Simulation summary

formula & symmetry & functional & remark & energy of mixing from Fe8N and Ga8N in the I4/mmm structure [meV/atom] \\
\hline
Ga$_4$Fe$_4$N & I4/mmm, #139 & DFT-r2SCAN & doubtful: it includes the strain energy of another functional's geometry & 231.2 \\